{"compound": "(001) SrOsO₃ surface", "space_group": "C2/m, no. 12", "system": "8.2 Å slab", "method": "HSE", "calculated band gap [eV]": 0.76}
{"compound": "ordered Mg₀.₅Cd₀.₂₅Hg₀.₂₅Se", "space_group": "I4̄, no. 82", "method": "GGA-PBEsol", "C33 [GPa]": 62.13, "C44 [GPa]": 21.44, "maximum zone-centre vibrational frequency of the computational cell [cm-1]": 287.5, "isotropic Poisson ratio (VRH)": 0.365, "longitudinal acoustic velocity (polycrystalline average) [km/s]": 3.662, "polycrystalline transverse sound velocity [km/s]": 1.689}
{"compound": "(112̄0) MoNiCu surface", "space_group": "P6̄m2, no. 187", "system": "8.2 Å slab", "method": "r²SCAN", "avg. NN distance r_NN [Å]": 2.424, "height difference between the highest and lowest nuclei in the film [Å]": 6.471, "shortest interatomic distance d_min [Å]": 2.331}
{"compound": "Cd4ZnHgSe5Te", "space_group": "Cm", "method": "HSE", "volume [Å^3/atom]": 29.1}
{"compound": "TaTi₃Ru₂Rh₂Co₄Al₄", "space_group": "Fmm2, no. 42", "method": "SCAN+rVV10", "remark": "doubtful: it includes the strain energy of another functional's geometry", "enthalpy of mixing ΔH_mix from the P4̄m2 end members Ti₂RuRhCo₂Al₂ and Ta₂RuRhCo₂Al₂ [meV/atom]": 54.91}
{"compound": "In₂Ga₂B₄AsP₇", "space_group": "P1, no. 1", "method": "MACE-MPA-0+D3(BJ) (machine-learned potential)", "formation energy per atom [eV per atom]": -0.08}
{"compound": "(100) YPtAg₂ surface", "space_group": "I4/mmm, no. 139", "system": "6.0 Å slab", "method": "r²SCAN", "avg. NN distance r_NN [Å]": 2.854, "height difference between the highest and lowest nuclei in the film [Å]": 4.136, "shortest interatomic distance d_min [Å]": 2.800}
{"compound": "CsMnInCl₆", "space_group": "P312, no. 149", "method": "GGA-PBEsol", "G_Hill [GPa]": 6.85, "Hill Young's modulus E_H [GPa]": 18.17, "C11 [GPa]": 33.57, "C12 [GPa]": 15.83, "C13 [GPa]": 11.51, "C33 [GPa]": 19.64}
{"compound": "(110) Ti₂RuNi₂Al₅ surface", "space_group": "P4/mmm, no. 123", "system": "8.2 Å slab", "method": "r²SCAN", "work function Φ [eV]": 4.46}
{"compound": "(110) Bi₂OSF₂ surface", "space_group": "Pmc2₁, no. 26", "system": "6.9 Å slab", "method": "HSE", "calculated band gap [eV]": 3.42}
{"compound": "ordered In₀.₆₂₅Ga₀.₃₇₅Te₀.₅Se₀.₅", "space_group": "Cm, no. 8", "system": "two-dimensional (2D) nanosheet, number of layers: 2", "method": "r2SCAN+D3(BJ)", "cleavage energy [J/m2]": 0.32}
{"compound": "Ruddlesden-Popper Ba2ZrO4", "space_group": "I4/mmm", "system": "Rh substituting for Zr, 1 in 5", "method": "BEEF-vdW", "cell spin magnetic moment [μB]": 1, "max. atomic spin moment m_s [μB]": 0.564}
{"compound": "titanium monotelluride (TiTe)", "space_group": "Pnma, no. 62", "system": "(110) facet, 9.7 Å slab", "method": "GGA-PBEsol", "density of states N(E) averaged over approximately E_F ± 0.2 eV [states/eV per atom]": 1.084}
{"compound": "ordered In₀.₂₅Ga₀.₇₅As₀.₇₅Sb₀.₂₅", "space_group": "Pm, no. 6", "system": "v(As)⁰ (next to 3 Ga and 1 In), 32-atom supercell", "method": "HSE", "calculated widest gap in the density of states around E_F [eV]": 0.207, "calculated HOMO-LUMO energy gap ΔE_HL [eV]": 0.000}
{"compound": "In₅NP₄", "space_group": "I4̄, no. 82", "system": "v(In)⁰ (next to 1 N), 30-atom supercell", "method": "HSE12s", "calculated widest gap in the density of states around E_F [eV]": 0.474, "calculated HOMO-LUMO energy gap ΔE_HL [eV]": 0.065, "cell spin magnetic moment [μB]": 1, "max. atomic spin moment m_s [μB]": 0.105}
{"compound": "MoIrSi", "space_group": "Pnma, no. 62", "system": "v(Si)⁰, 24-atom supercell", "method": "GGA-PBEsol", "density of states N(E) averaged over approximately E_F ± 0.4 eV [states/eV per atom]": 0.686}